Q: What does r2SCAN meta-GGA give for the (101) surface of CaCrNiAs$_2$ (space group I$\bar{4}$m2) (outermost layer As, subsurface Ni and, on the other side, outermost layer As, subsurface Cr)?
A: The mean surface energy γ is 0.91 J m⁻² and the mean tensile surface stress averaged over in-plane directions is 0.4 N/m.